First-principles data

Calculations on tetragonal AgPt6Zr in P4/mmm with DFT-PBEsol yield a lattice parameter a of 3.974 Å, a unit-cell parameter c of 7.910 Å, a crystallographic density Dx of 18.20 g/cm^3, a ⟨dNN⟩ of 2.799 Å and an average bond length from Zr to its 12 closest atoms of 2.800 Å.